First-principles data

With rev-vdW-DF2, we obtain for an ordered monolayer of the thiol C6H6S (R-SH → RS* + ½ H2, R = phenyl) on bare TiC(100) (4.29 molecules per nm², 2 per cell) a mean number of bonds to the surface of 2.5 per molecule, a mean bond length from the molecule's S to the surface's Ti of 2.57 Å and a bond length from the molecule's S to the surface's C of 1.81 Å.
With rev-vdW-DF2, we obtain for an ordered monolayer of the sulfonic acid C6H6O3S (R-SO3H → RSO3* + H*, R = phenyl, H* on a surface anion) on pristine (010) surface of β-Ga2O3 (surface density 1.46 molecules per nm², 1 in each cell) a mean number of bonds to the surface of 2 per molecule and a mean bond length from the molecule's O to the surface's Ga of 1.95 Å.
Calculations on an ordered monolayer of the phosphonic acid C6H7O3P (R-PO(OH)2 → RPO3H* + H*, R = phenyl, H* on a surface anion) on bare rutile SnO2(110) (surface density 2.33 molecules per nm², 1 in each cell) with rev-vdW-DF2 (remark: sensitive to the slab's thickness; protons moved, so the layer isn't quite the equation's product) yield a mean number of bonds to the surface of 2 per molecule and a mean bond length from the molecule's O to the surface's Sn of 2.07 Å.
Calculations on an ordered monolayer of the thiol C6HF5S (R-SH → RS* + ½ H2, R = pentafluorophenyl) on bare NiAl(110) (2.89 molecules per nm², 1 per cell) with rev-vdW-DF2 yield a mean number of bonds to the surface of 3 per molecule, a mean bond length from the molecule's S to the surface's Ni of 2.29 Å and a bond length from the molecule's S to the surface's Al of 2.58 Å.